Calculated properties

Task: estimate the HSE06 on r2SCAN geometries result for InAlP2 (P-4m2) with Se on 3.12% of the P sites (6.8×10²⁰ cm⁻³) (ordered alloy, periodic array of neutral dopants, at the undoped r2SCAN lattice, no spin-orbit coupling) (remark: not checked against measurements).
Answer: Γ→Z conduction valley energy at fraction 0.21 relative to the conduction band edge (undoped host) 0.135 eV, Δ(E_valley − E_CBM) on doping for the conduction valley at fraction 0.21 from Γ toward Z 0.001 eV, energy of the conduction valley at R relative to the band edge in the undoped host 0.323 eV and change in the R-point conduction valley energy measured from the band edge due to doping -0.005 eV

Task: estimate the DFT (r2SCAN) result for InAlP2 (P-4m2) with Zn on 3.12% of the In sites (3.4×10²⁰ cm⁻³) (ordered alloy, periodic array of neutral dopants, at the undoped r2SCAN lattice, no spin-orbit coupling) (remark: not checked against measurements).
Answer: Γ→Z conduction valley energy at fraction 0.21 relative to the conduction band edge (undoped host) 0.134 eV, Δ(E_valley − E_CBM) on doping for the conduction valley at fraction 0.21 from Γ toward Z -0.005 eV, energy of the conduction valley at R relative to the band edge in the undoped host 0.267 eV and change in the R-point conduction valley energy measured from the band edge due to doping -0.007 eV

Task: estimate the DFT (r2SCAN) result for InAlP2 (space group P-4m2) in which Sn replaces 6.25% of the In atoms (6.8×10²⁰ cm⁻³) (ordered alloy, neutral dopants in a periodic supercell, undoped r2SCAN lattice parameters, without SOC) (remark: not checked against measurements; its carriers are neither clearly free nor bound).
Answer: Γ→Z conduction valley energy at fraction 0.21 relative to the conduction band edge (undoped host) 0.133 eV, energy of the conduction valley at R relative to the band edge in the undoped host 0.264 eV and change in the R-point conduction valley energy measured from the band edge due to doping -0.121 eV

Q: What does TASK on r2SCAN geometries give for InAlP2 (P-4m2) with 3.12% Te substitution for P (6.8×10²⁰ cm⁻³) (ordered alloy, neutral dopants in a periodic supercell, undoped r2SCAN lattice parameters, without SOC) (remark: not checked against measurements)?
A: The Γ→Z conduction valley energy at fraction 0.21 relative to the conduction band edge (undoped host) is 0.108 eV, the Δ(E_valley − E_CBM) on doping for the conduction valley at fraction 0.21 from Γ toward Z is 0.027 eV, the energy of the conduction valley at R relative to the band edge in the undoped host is 0.103 eV and the change in the R-point conduction valley energy measured from the band edge due to doping is 0.042 eV.

Task: estimate the LAK on r2SCAN geometries result for InAlP2 (space group P-4m2) in which Mg replaces 3.12% of the Al atoms (3.4×10²⁰ cm⁻³) (ordered alloy, neutral dopants in a periodic supercell, undoped r2SCAN lattice parameters, without SOC) (remark: not checked against measurements).
Answer: Γ→Z conduction valley energy at fraction 0.21 relative to the conduction band edge (undoped host) 0.137 eV, Δ(E_valley − E_CBM) on doping for the conduction valley at fraction 0.21 from Γ toward Z -0.001 eV, energy of the conduction valley at R relative to the band edge in the undoped host 0.323 eV and change in the R-point conduction valley energy measured from the band edge due to doping -0.011 eV